Simulation summary

cubic Co1 Si2 (Fm-3m, no. 225), added Cu atom, kick-out configuration on an Co site | PBEsol + defect scattering theory (remark: not checked against measurements; less reliable, as a host atom has left its site) | specific residual resistivity (dilute limit): 10.1 μΩ cm per at.%
Q³ α-cristobalite SiO2(101) surface (4.9 SiOH nm⁻²), band of the O-H stretch of weakly hydrogen-bonded OH bonded to Hf and Si (mixed with the O-H stretch of weakly hydrogen-bonded OH bonded to Si; one mode per cell) at the reacting site after the step O-HfBr3* + H → O-HfBr2* + HBr (earlier: HfBr4 binds at O-H and loses Br as HBr), slab model with a cell area of 1.6 nm² | r2SCAN+rVV10 (remark: not checked against measurements; the product may have lower forms) | I_IR per cell (E ⊥ surface): 45 km/mol
step NiCl2* + H* → NiCl* + HCl* on NiAl(100) with Al termination | rev-vdW-DF2 (remark: this method missed its lab check; freeing the products takes more than this barrier; only an estimate, as no saddle converged; a reactant or product has no intact minimum) | activation barrier with respect to the separately adsorbed reactants: 2.12 eV
complexation reaction [Sc(H2O)7]³⁺ + C6H4O2²⁻ = [Sc(C6H4O2)(H2O)4]⁺ + 3 H2O in water, ligand, in any protonation state: catecholate | r2SCAN-D4/SMD//B3LYP-D4 with no outer waters (remark: the same calculation in ωB97M-V/SMD missed its lab check; the method's mean absolute error on like measurements is 10.1 log units) | log10 of the association constant at 25 °C: 38.4
zincblende Zn0.67Mg0.33O with 8.33% Al and 4.17% charge-compensating vacancies on the cation sublattice, fully relaxed Zn26Mg16Al4O48 supercell, one special quasi-random structure | HSE06 on r2SCAN+rVV10 geometries (remark: not checked against measurements) | ΔE_VBM with respect to the wurtzite phase (aligned at anion sites): -0.15 eV | lowest unoccupied level relative to that of the wurtzite phase, aligned at the anions: -0.08 eV
Si–N bond cleavage in Si(OSiH3)(NH2)2-NHSiH3 (silicon oxynitride cluster model) by H2O in aqueous solution, pure water, 3 explicit water molecules added, associative alternative to the lowest pathway identified | LC-ωPBE-D3(BJ)/SMD//B3LYP-D4 (remark: this method missed its lab check; ωB97M-V's Si-N barriers are far below those from measured etch rates) | Gibbs energy of activation at 25 °C taken as the largest increase from the reactants or any preceding minimum: 78.0 kJ/mol
bare Rh(111), ordered monolayer of the carboxylic acid C7H6O2 (R-COOH → RCOO* + ½ H2, R = phenyl), 4.02 molecules per nm², 2 per cell | rev-vdW-DF2 | average number of bonds formed with the substrate: 2 per molecule | mean O_ads–Rh_surf bond length: 2.08 angstrom
[La(C3H3O4)(H2O)8]²⁺(aq), tricapped trigonal prismatic, singlet, ligand bound by 1 carboxyl O, protonated at carboxyl O; ligand, in any protonation state: malonate | ωB97M-V/SMD//B3LYP-D4 with no outer waters | La–O(carboxyl) Wiberg bond index: 0.30 | lowest La–OH2 Wiberg bond index: 0.23 | largest La–water Wiberg bond order: 0.26
pristine Ir(111), ordered monolayer of the alkyne C6H10 (R-C≡CH → RCC* + ½ H2, R = butyl), 5.24 molecules per square nanometre, with 1 in the computational cell | BEEF-vdW on rev-vdW-DF2 geometries (remark: not checked against measurements) | substrate work function before coating: 5.72 eV
amorphous HfO2 with a surface OH density of 6.7 nm⁻², Zr atom (in C9H17N2Zr; bonded to 2 N and 5 C, and to 2 O of the surface) of the adsorbed product of the step O-H* + ZrCp(NMe2)3 → O-Zr(C5H5)(NMe2)2* + HNMe2, adsorbed at an areal density of 0.84/nm² | r2SCAN+rVV10 (remark: one small patch, and a learned potential made the glass; the product may have lower forms) | height above the topmost non-hydrogen atom of the adsorbate-free surface: 0.5 angstrom
HF2⁻-induced Si–C bond scission in Si(OH)3–CH3 (low-k OSG cluster model) in aqueous solution, 2 extra explicit H2O, [etchant] = 1 M, direct, adduct-free alternative to the lowest pathway found | ωB97M-V/SMD//B3LYP-D4 (remark: this method missed its lab check) | Gibbs energy of activation at 25 °C taken as the largest increase from the reactants or any preceding minimum: 161.2 kJ/mol
S adatom on Mo(211) | r2SCAN+rVV10 (remark: the slab's magnetism may be an artefact) | nearest-neighbour distance to Mo at the preferred adsorption site: 2.42 angstrom | perpendicular height over the clean surface's highest atom, in the most favorable site: 1.30 angstrom | Bader charge q in the most favorable site: -0.94 e | adatom local spin magnetic moment, magnitude, by Hirshfeld analysis at the energetically most favorable site: 0.00 μB
diamond cubic Si (Fd-3m), Au on Si's site next to interstitial Fe, charge 0, spin 3/2, about Cs symmetry, nucleus: Si with 3 Si at 2.33 to 2.34 Å, 1 Au at 2.42 Å and 1 Fe at 2.91 Å, 2.91 Å from the atom with the most spin | PBEsol on HSE06 geometries (remark: another electronic state than HSE06's; not a gapped ground state in this method) | spin-up minus spin-down electron count in the atom's Voronoi cell: 0.074 electrons
a-In–Ga–Zn–O with cation ratio In:Ga:Zn = 1:4:1, In atom (with a share of the trapped electrons; neighbours O at 2.25, 2.26, 2.28 and 2.28 Å; nearest metal Ga at 2.93 Å; 4.62 Å from the defect) at interstitial H (charge -1; as a hydroxyl; nearest metals Ga at 2.4 Å, In at 2.7 Å, Ga at 3.0 Å, Ga at 3.3 Å and Ga at 3.4 Å) | r2SCAN ΔSCF (remark: not checked against measurements; a learned potential made the glass; metals trap two of the electrons, and in HSE06 such forms are almost never as stable as charge +1; includes a lasting rearrangement of the glass; without the cell's charged background, about 0.2 eV higher per unit of positive charge) | ΔBE(In 3d) relative to the In mean in the defect-free film: -0.21 eV
amorphous HfO2 layer between (001)-oriented TaN electrodes with an additional 4.8 oxygen atoms per square nanometre, O atom (bonded to 1 Ta at 2.10 Å and 3 Hf at 2.12 to 2.34 Å; 2.6 Å from the defect's centre; 2.0 Å into the amorphous HfO2 from the electrode's outer plane) at an O vacancy (2.0 Å into the amorphous HfO2 from the electrode's outer plane) in a stack | LAK ΔSCF on r2SCAN geometries (remark: atoms' shifts narrowly missed their lab check; one small model of the interface; the stack has a lower, rebuilt form; includes a wider rearrangement of the stack; atoms move off their sites; the shift's zero is unsure by a few tenths of an eV) | O 1s XPS chemical shift from the mean binding energy 3–5.5 Å from the metal electrode in defect-free amorphous HfO2: 0.01 eV
amorphous ternary oxide containing indium and zinc in a mole ratio of 1 to 1, O atom (bonded to 2 In and 1 Zn; 3.52 Å from the defect) at an O vacancy holding one H (charge +1; as H on metal; the missing O was bonded to 3 In; nearest metals In at 1.9 Å, In at 2.3 Å, In at 2.6 Å, Zn at 3.3 Å and Zn at 3.3 Å) | LAK on r2SCAN geometries (remark: such values missed their lab check; a learned potential made the glass; includes a lasting rearrangement of the glass) | electric quadrupole coupling constant C_Q of the O-17 nucleus: 4.93 MHz